First-principles data

crystal & functional & interfacial energy [J m-2] \\
\hline
GdSi contact to InP(001) & DFT-r2SCAN & -0.32 \\